Simulation summary

When Si<sub>2</sub>C [#141] is calculated with BLYP (remark: doubtful: it includes the strain energy of another functional's geometry), the formation energy per atom is 0.22 eV per atom.

We ran GGA-PBEsol on HfPtPd2 [Cmcm] and found that its formation energy per atom is -0.95 eV per atom.

We ran WC on TiMo<sub>2</sub>NbC<sub>4</sub> [#12] (remark: doubtful: it includes the strain energy of another functional's geometry) and found that its formation energy per atom is -0.47 eV per atom.

We ran DFT-LDA on Ba<sub>3</sub>MgGe<sub>2</sub> [#72] (remark: doubtful: it includes the strain energy of another functional's geometry) and found that its formation energy per atom is -0.56 eV per atom.

When In<sub>3</sub>Al<sub>2</sub>P<sub>2</sub>N<sub>2</sub>As [#6] is calculated with PET-OMAD-S (machine-learned potential), the formation energy per atom is -0.22 eV per atom.

We ran r2SCAN+D3(BJ) on Cs<sub>4</sub>Pb<sub>4</sub>I<sub>7</sub>Cl<sub>5</sub> [#6] (remark: doubtful: it includes the strain energy of another functional's geometry) and found that its formation energy per atom is -1.57 eV per atom.

When Ag<sub>3</sub>PO<sub>3</sub> [#161] is calculated with MACE-MPA-0 (machine-learned potential), the formation energy per atom is -0.92 eV per atom.

When FeAlGe [P4/nmm] is calculated with GGA-PBEsol, the formation energy per atom is -0.30 eV per atom.

We ran DFT-LDA on BaMg<sub>3</sub> [#225] (remark: doubtful: it includes the strain energy of another functional's geometry) and found that its formation energy per atom is -0.04 eV per atom.

When CaIr<sub>2</sub>RhAl<sub>4</sub> [#166] is calculated with GGA-PBEsol, the formation energy per atom is -0.78 eV per atom.

We ran r²SCAN on MgTi<sub>2</sub>CuZn<sub>2</sub>CdSi<sub>2</sub> [#38] and found that its formation energy per atom is -0.23 eV per atom.

We ran BEEF-vdW on TaVCu [#65] and found that its formation energy per atom is 0.07 eV per atom.

We ran GGA-PBEsol on Ba<sub>3</sub>SnCl<sub>2</sub> [#71] and found that its formation energy per atom is -1.56 eV per atom.

When NiPtCu<sub>12</sub> [#2] is calculated with r²SCAN, the formation energy per atom is -0.03 eV per atom.

When RbSnTe<sub>2</sub>S [#2] is calculated with PET-MAD-S 1.6 (machine-learned potential), the formation energy per atom is -0.71 eV per atom.

When V<sub>4</sub>Cr<sub>2</sub>Mn<sub>3</sub> [#164] is calculated with SOGGA (remark: doubtful: it includes the strain energy of another functional's geometry), the formation energy per atom is -0.19 eV per atom.

We ran r2SCAN+rVV10 on post-perovskite MgSiO<sub>3</sub> and found that its formation energy per atom is -2.90 eV per atom. Experimentally, MgSiO3 (enstatite (α1), Pbca) has a formation enthalpy of -1550 kJ/mol (298 K).

We ran r²SCAN on PtPdV<sub>6</sub>Si<sub>4</sub> [#6] and found that its formation energy per atom is -0.45 eV per atom.

When Ca<sub>4</sub>BiTe<sub>2</sub>I [#139] is calculated with r2SCAN+rVV10, the formation energy per atom is -1.69 eV per atom.

We ran DFT-LDA on Li<sub>4</sub>MgCdCo<sub>2</sub>N<sub>4</sub> [#6] (remark: not the ground state) and found that its formation energy per atom is -0.45 eV per atom.

We ran rev-vdW-DF2 on Zr<sub>2</sub>I<sub>5</sub>Br [#38] and found that its formation energy per atom is -1.36 eV per atom.

When TiNbSb [#107] is calculated with GGA-PBEsol, the formation energy per atom is -0.38 eV per atom.

When Mn<sub>3</sub>CuFe<sub>2</sub>Ge<sub>6</sub> [#12] is calculated with r²SCAN, the formation energy per atom is -0.01 eV per atom.

We ran WC on MnFe<sub>3</sub>Pt<sub>4</sub>Ni<sub>8</sub> [#25] (remark: doubtful: it includes the strain energy of another functional's geometry) and found that its formation energy per atom is -0.15 eV per atom.